When α-quartz SiO2 in P3221 is calculated with r²SCAN (remark: doubtful: it includes the strain energy of another functional's geometry), the relative energy E_rel (reference: P41212 structure) is -8.65 meV/atom.

We ran LDA on SnF2 (tin difluoride) in P41212 (started as P212121) (remark: doubtful: it includes the strain energy of another functional's geometry) and found that its relative energy E_rel (reference: P41212 structure) is 0.08 meV/atom.